Formula & Case & Method & H-As distance at the transition state (a bond that the reaction forms) [Å] & S-Ga distance at the transition state (a bond that the reaction forms) [Å] & H-S distance at the transition state (a bond that the reaction breaks) [Å] & Lower bound on the transition state's imaginary frequency [cm-1] \\
\hline
bare GaAs(110) & reaction H2S → SH* + H* (dissociative adsorption), 1.35 nm² cell & r2SCAN+rVV10 & 1.70 & 2.37 & 1.88 & 831 \\